crystal  space group  case  functional  ionization energy [eV]  measured
CaCu₂O₄  No. 88  (211) face  r²SCAN  5.61  -
Ba3ZrTi2O9  P63/mmc  (10-10) surface  r²SCAN  5.09  -
Li₁₃P₄N₁₀Br₃  No. 225  (111) face  r²SCAN  4.39  -
full-Heusler Li₂TlBi  -  (111) face  r2SCAN+rVV10  3.65  -
AgHg2BS4  Pmn21  (110) surface  r²SCAN  5.97  -
Bi₄MgO₉  No. 13  (111̄) face  r²SCAN  6.53  -
CdZn₃Se₄  No. 121  (102) face  r2SCAN+rVV10  5.97  -
CdIn₂GeN₄  No. 31  (110) face  r²SCAN  5.26  -
8H-silicon carbide  No. 186  (112̄0) face  r²SCAN  5.56  SiC (cubic, F-43m): ionisation energy 7 eV (photoemission threshold)
Sr4PI5  C2/m  (100) surface  r²SCAN  4.94  -
CsHgScTe₃  No. 63  (010) face  r2SCAN+rVV10  2.51  -
Y2WO6  P2/c  (013) surface  r²SCAN  6.60  -